Calculated properties

Compound & Symmetry & Theory & Remark & Theoretical E$_{gap}$ [eV] \\
\hline
SnGeC6 & P3m1 & HSE & - & 0.00 \\
Mg2Hg4Se5S & Cm & GGA-PBEsol & doubtful: it relaxed to a cell whose proportions differ from the given one's by over 8% & 0.11 \\